- α-cristobalite SiO2(101) with 2.4 OSiMe3 and 2.4 OH per nm², C atom (in C5H5F3O2; bonded to 2 C and O) of reacted trifluoroacetylacetone (enol) (turned into C6H8F3O2 (with CH3 from the slab, on Si)), coverage 0.61 per nm²: HSE06 ΔSCF on r²SCAN+rVV10 geometries (remark: not checked against measurements; one of several forms of this termination; other products may be lower) core-level C 1s binding-energy shift (relative to C bonded to O and 2 C in gaseous Htfac, 1.31, 1.38 and 1.48 Å from its heavy neighbours) -2.36 eV
- bare m-HfO2(-111) surface, C atom (bonded to H and 2 C; one of 4 alike) of intact adsorbed MgCp2, coverage = 0.76/nm2: HSE06 ΔSCF on r²SCAN+rVV10 geometries (remark: not checked against measurements; partly dissociated, with a bond stretched by over 18%) ΔBE(C 1s) vs. C bonded to H, 2 C and Mg in MgCp2(g) -0.78 eV